First-principles data

DFT-r2SCAN run on Mn2CrNb3 (P4/mmm, tetragonal) finished: closest Nb–Mn contact distance = 2.65 Å, closest Nb–Cr contact distance = 2.67 Å
r²SCAN+rVV10 run on EuBrCl2 (Pm, monoclinic) finished: closest Eu–Cl contact distance = 2.86 Å, closest Eu–Br contact distance = 3.00 Å
r²SCAN+rVV10 run on AuBiS2 (R-3m, rhombohedral) finished: closest Au–S contact distance = 2.26 Å, closest Bi–S contact distance = 2.81 Å
DFT-r2SCAN run on Au3Pd4Sc2 (C2/m, monoclinic) finished: closest Sc–Pd contact distance = 2.78 Å, closest Pd–Au contact distance = 2.80 Å, dNN(Au–Au) = 2.81 Å
DFT-r2SCAN run on Zr6FeCo5 (Cmmm) finished: closest Zr–Fe contact distance = 2.76 Å, closest Zr–Co contact distance = 2.77 Å
r²SCAN+rVV10 run on ZrHg3O2F6 (P-3m1, trigonal) finished: closest Zr–F contact distance = 2.01 Å, closest Hg–O contact distance = 2.06 Å
DFT-r2SCAN run on ordered TiSb0.5P0.5 (R3m, rhombohedral) finished: closest Ti–P contact distance = 2.44 Å, closest Ti–Sb contact distance = 2.82 Å
DFT-r2SCAN run on Cd3Ca2O5 (C2/m, monoclinic) finished: closest Cd–O contact distance = 2.34 Å, closest Ca–O contact distance = 2.35 Å
DFT-r2SCAN run on IrRhSe6 (P-1, triclinic) finished: dNN(Se–Se) = 2.41 Å, closest Rh–Se contact distance = 2.45 Å, closest Ir–Se contact distance = 2.48 Å
DFT-r2SCAN run on RuLi5O6 (C2/m, monoclinic) finished: closest Ru–O contact distance = 1.87 Å, closest Li–O contact distance = 2.02 Å
DFT-r2SCAN run on Fe2Th2Si2C (C2/m, monoclinic) finished: closest Fe–C contact distance = 1.83 Å, closest Fe–Si contact distance = 2.35 Å, closest Th–C contact distance = 2.68 Å
DFT-r2SCAN run on SnMgRbCs (Amm2, orthorhombic) finished: closest Mg–Sn contact distance = 2.78 Å, dNN(Cs–Cs) = 3.99 Å, dNN(Rb–Rb) = 4.01 Å
r²SCAN+rVV10 run on C14H14CuN8O12 (P-1, triclinic) finished: closest O–H contact distance = 0.98 Å, closest N–H contact distance = 1.04 Å, closest C–H contact distance = 1.08 Å, closest O–N contact distance = 1.23 Å, closest C–N contact distance = 1.32 Å, closest Cu–N contact distance = 1.98 Å
r²SCAN+U run on Ni3Rb2F8 (C2/m, monoclinic) finished: closest Ni–F contact distance = 1.99 Å, closest Rb–F contact distance = 2.66 Å
r²SCAN+rVV10 run on AuSe6Br2 (P-1, triclinic) finished: dNN(Se–Se) = 2.34 Å, closest Au–Se contact distance = 2.52 Å, closest Au–Br contact distance = 2.63 Å
DFT-r2SCAN run on Ir2Ti3Ge3 (P-62m, hexagonal) finished: closest Ir–Ge contact distance = 2.54 Å, closest Ti–Ge contact distance = 2.70 Å
DFT-r2SCAN run on ordered Ta2.5Nb2.5W (C2/m, monoclinic) finished: closest Nb–W contact distance = 2.78 Å, closest Ta–Nb contact distance = 2.79 Å, closest Ta–W contact distance = 2.79 Å
DFT-r2SCAN run on BiPd9Mg2 (P4/mmm, tetragonal) finished: closest Mg–Pd contact distance = 2.76 Å, dNN(Pd–Pd) = 2.78 Å, closest Pd–Bi contact distance = 2.82 Å
r²SCAN+rVV10 run on C18H13ClN2O (P-1) finished: closest H–N contact distance = 1.01 Å, closest C–H contact distance = 1.08 Å, closest C–N contact distance = 1.16 Å, closest C–O contact distance = 1.34 Å, dNN(C–C) = 1.36 Å, closest C–Cl contact distance = 1.74 Å
DFT-r2SCAN run on PtScSi3 (Cmmm, orthorhombic) finished: closest Pt–Si contact distance = 2.31 Å, dNN(Si–Si) = 2.31 Å, closest Sc–Si contact distance = 2.98 Å
DFT-r2SCAN run on Al3CoY2 (P6_3/mmc, hexagonal) finished: closest Co–Al contact distance = 2.67 Å, closest Y–Al contact distance = 3.13 Å
r²SCAN+U run on Rb2SrPuBr6 (P21/c) finished: closest Pu–Br contact distance = 3.02 Å, closest Sr–Br contact distance = 3.03 Å, closest Rb–Br contact distance = 3.44 Å
r²SCAN+rVV10 run on H (P6_3/mmc, hexagonal) finished: dNN(H–H) = 0.74 Å
DFT-r2SCAN run on ScLi3Br4Cl2 (C2, monoclinic) finished: closest Li–Cl contact distance = 2.51 Å, closest Sc–Cl contact distance = 2.51 Å, closest Sc–Br contact distance = 2.63 Å
DFT-r2SCAN run on Mg30YCaO32 (P4/mmm, tetragonal) finished: closest Mg–O contact distance = 2.03 Å, closest Y–O contact distance = 2.20 Å, closest Ca–O contact distance = 2.24 Å
DFT-r2SCAN run on Zn2Ag3 (Fdd2, orthorhombic) finished: closest Ag–Zn contact distance = 2.69 Å
r²SCAN+rVV10 run on ThCs4O4 (C2/m, monoclinic) finished: closest Th–O contact distance = 2.28 Å, closest Cs–O contact distance = 2.74 Å
r²SCAN+rVV10 run on GdCeSe4S2 (Amm2, orthorhombic) finished: dNN(Se–Se) = 2.76 Å, closest Ce–S contact distance = 2.86 Å, closest Gd–S contact distance = 2.86 Å
DFT-r2SCAN run on Cu2Au3Zn4 (Immm) finished: closest Cu–Zn contact distance = 2.44 Å, closest Au–Zn contact distance = 2.68 Å, closest Cu–Au contact distance = 2.73 Å
r²SCAN+U run on Co2LaSr3O8 (Cm, monoclinic) finished: closest Co–O contact distance = 1.88 Å, closest La–O contact distance = 2.36 Å, closest Sr–O contact distance = 2.44 Å
r²SCAN+rVV10 run on AgYBaTe2Se (C2/m, monoclinic) finished: closest Ag–Se contact distance = 2.68 Å, closest Ag–Te contact distance = 2.75 Å, closest Y–Se contact distance = 2.95 Å, closest Y–Te contact distance = 3.09 Å, closest Ba–Se contact distance = 3.39 Å
r²SCAN+rVV10 run on BiSF (P3m1, trigonal) finished: closest Bi–F contact distance = 2.42 Å, closest Bi–S contact distance = 2.75 Å